Calculated properties

crystal & symmetry & case & method & remark & result \\
\hline
pristine C54-TiSi$_2$(001) & - & reaction Hf(NMe2)4 → C8H23HfN4* + H* (by C-H scission; Hf(NMe2)4 = tetrakis(dimethylamido)hafnium) at a full inhibitor layer of butylphosphonic acid (bound by BuPO3H2 → PC4H10O3* + H*; 3.8 per nm²), at a gas pressure of 10 Pa, in a 1.57 nm² simulation cell & transition-state theory on r²SCAN+rVV10 & not checked against measurements; an unconfirmed saddle; assumes that the H is carried off; the slab has a lower form; with estimated vibrations & log10 of the net rate per site in s⁻¹, ignoring competing reactions (150 °C) -14.9; log10 of the net rate per site in s⁻¹, ignoring competing reactions (250 °C) -13.5; log10 of the net rate per site in s⁻¹, ignoring competing reactions (350 °C) -12.4 \\
hydroxylated m-ZrO$_2$(-111) with 4.5 × 10¹⁴ bridging OH/cm² & - & bis(ethylcyclopentadienyl)ruthenium adsorbed, at a gas pressure of 10 Pa, in a 1.33 nm² simulation cell & transition-state theory on optB88-vdW//r²SCAN+rVV10 & not checked against measurements & log10 of the equilibrium fractional coverage by the intact molecule, ignoring reactions (250 °C) -3.7 \\
hydrogen-covered silicon (001)-2×1 surface containing nonrebonded SB steps & - & reaction Si3H8(g) + H* → Si2H5* + SiH4(g) (exchange with a surface group; the molecule's Si atom gives one of its own H atoms to the leaving group, and takes the surface's) at a surface Si atom at a step's edge, surface cell area 4.73 nm² & RPBE//r²SCAN+rVV10 & not checked against measurements & activation barrier (from the adsorbed state) 1.69 eV; transition-state energy (relative to the separated reactants) 1.98 eV; reverse barrier (from the adsorbed products) 1.48 eV; overall barrier (largest rise from any state to a later one, desorption included) 1.98 eV \\
the gas-phase reaction Lu(NH2)3 → Lu(NH2)2 + NH2 & - & - & ωB97M(2)//PBE0-D3(BJ) & not checked against measurements & bond dissociation enthalpy at 298 K 395.1 kJ/mol \\
unsupported 5-cation-layer HfO$_2$ (111) slab cleaved from the monoclinic P21/c phase & - & HCl adsorbed on both faces, 1 per 49 Å² on each & PBEsol on r²SCAN+rVV10 geometries & not checked against measurements & surface energy (mean of both faces, relative to the crystal and free HCl at 0 K) 0.79 J/m2; energy relative to the bulk monoclinic (P21/c) phase and free HCl at 0 K 238.6 meV per cation; energy change from the bare film (per HCl taken up, negative if favorable) -1.864 eV \\
monoclinic ordered Hf$_{0.5}$Zr$_{0.5}$O$_2$ & Pc, #7 & hafnium-site cobalt (Co$_{\mathrm{Hf}}$), spin magnetic moments of 5 and 4 μB in charge states 0 and -1, respectively & DD-r²SCAN & the same atoms are lower as another defect; the host also self-traps holes; such values missed their lab check & vertical emission energy if radiative (hole capture at charge -1) 0.30 eV; vertical photoionization energy (hole release from charge 0) 2.67 eV \\
amorphous 5:1:6 indium-gallium-zinc oxide & - & O atom (bonded to 2 In and 2 Zn; 3.78 Å from the defect) at an O vacancy (charge 0; the missing O was bonded to 1 In and 3 Zn; nearest metals In at 1.5 Å, Zn at 1.5 Å, Zn at 2.4 Å, Zn at 2.9 Å and In at 3.5 Å) & r2SCAN & such values missed their lab check; a learned potential made the glass; it may ionize in a larger cell & quadrupole coupling C_Q of ¹⁷O -3.59 MHz; field-gradient asymmetry η 0.20 \\
full-Heusler Ga$_2$RhLi & - & single-crystalline, (111) top surface, I ∥ [10-1], specularity parameter p = 0 at all surfaces & r²SCAN + a Boltzmann size-effect model & not checked against measurements; its bulk resistivity comes from a calculation that missed its lab check & thin-film resistivity at 295 K (5 nm thick) 24.7 μΩ cm; thin-film resistivity at 295 K (10 nm thick) 20.3 μΩ cm; thin-film resistivity at 295 K (20 nm thick) 18.3 μΩ cm \\
Mo(110)/Ir(111) bcc/fcc interface & - & lowest-energy of 3 small configurations, bottom to top, 14:15 surface-cell matching, strain up to 1.1%, close-packed rows rotated 11° between crystals, ~25% of atoms randomly swapped between the two interface planes & r²SCAN + Landauer transport & this method missed its lab check on sharp joins of pure metals; the mixing is imposed, and needn't be stable & specific resistance 0.976 fΩ m²; mean electron reflection probability (incident from the lower Mo) 48.6 %; mean electron reflection probability (incident from the upper Ir) 68.3 %; Landauer conductance per area 0.5991 ×10¹⁵ S/m² \\
low-density amorphous InGaZnO$_4$ (5.53 g/cm³) & - & H atom (neighbours Ga at 1.72 Å (which has 3 O), Ga at 1.72 Å (3 O), In at 2.43 Å (4 O); nearest O at 2.64 and 2.73 Å) at an O vacancy holding one H (charge +1; as H on metal; the missing O was bonded to 1 In and 2 Ga; nearest metals Ga at 1.8 Å, Ga at 1.8 Å, In at 2.2 Å, Zn at 3.4 Å and In at 3.4 Å) & HSE06 on r²SCAN geometries & such values missed their lab check, which had only other elements; a learned potential made the glass & quadrupole coupling C_Q of ²H 0.079 MHz; field-gradient asymmetry η 0.33 \\
SiCl$_2$/TiSi(210) (Si termination, lattice parameters b < c < a) & - & - & r²SCAN+rVV10//rev-vdW-DF2 & the same calculation in rev-vdW-DF2 missed its lab check on binding energies & harmonic free energy of adsorption at 10 Pa (200 °C) -1.31 eV; harmonic free energy of adsorption at 10 Pa (300 °C) -1.05 eV; harmonic free energy of adsorption at 10 Pa (400 °C) -0.79 eV \\
NF3 adsorbed on bare Co(0001) & - & coverage 1.19 per nm², reacted: split into N (on Co) and 3 × F (on Co), 3 F-N bonds opened & rev-vdW-DF2 & the same calculation in r2SCAN+rVV10 missed its lab check; other products may be lower & reactive adsorption energy from the gas (negative if exothermic) -7.78 eV \\